Calculated properties

β-Si₃N₄(0001) with 6.0 OH/nm² and 6.0 NH/nm², reaction N-H* + Hf(NMe2)4 → N-Hf(NMe2)3* + HNMe2 (Hf(NMe2)4 = tetrakis(dimethylamido)hafnium) at a full inhibitor layer of bis(dimethylamino)dimethylsilane (bound by SiMe2(NMe2)2 + H* → SiC4H12N* + C2H7N; 2.0 per nm²), less one molecule per cell,, 1.50 nm² cell by rev-vdW-DF2//r2SCAN+rVV10 (remark: not checked against measurements; other bonds change too; the slab has a lower form) => reaction energy (from the separated reactants to the adsorbed products) 0.41 eV, reaction energy (from the separated reactants to the separated products) -0.17 eV
Cu3Au-type TaIr₃ by RPBE (remark: not checked against measurements) => ballistic conductance per area (across the (001) plane) 0.567 ×10¹⁵ S/m², ballistic conductance per area (across the (110) plane) 0.538 ×10¹⁵ S/m², ballistic conductance per area (across the (111) plane) 0.550 ×10¹⁵ S/m², ballistic conductance per area (mean over all planes) 0.552 ×10¹⁵ S/m²
antiparallel ZrSe₂ bilayer at the midpoint of the sliding path from AbC AcB to AbC BaC, at +4% biaxial strain, sites lettered from the bottom, anions in capitals by optB86b-vdW (remark: not checked against measurements; sensitive to the choice of valence shells) => energy relative to AbC AcB stacking 14.29 meV per unit cell, interlayer spacing between the facing atomic planes 3.168 Å
the gas-phase ion-pair formation e⁻ + ZrCl2(OMe)2 → ZrCl2(OMe)⁺ + OCH3⁻ + e⁻ by PBE0-D3(BJ)//ωB97X-D3(BJ) (remark: not checked against measurements) => thermochemical threshold energy at 0 K 10.49 eV